DFT results

With PET-MAD-S 1.6 (machine-learned potential), we obtain for CdZnTe2 (I-42d) an elastic-constant Debye temperature TD of 186.1 K.
With PBE+D3(BJ), we obtain for orthorhombic BaCl2 (Pnma) an elastic-constant Debye temperature TD of 193.6 K.
Calculations on Ge3Sn (P-4m2) with GGA-PBE yield an elastic-constant Debye temperature TD of 281.4 K.
With LDA, we obtain for Al3PSb2 (Imm2) (on the lattice of Ga3PSb2) an elastic-constant Debye temperature TD of 347.7 K.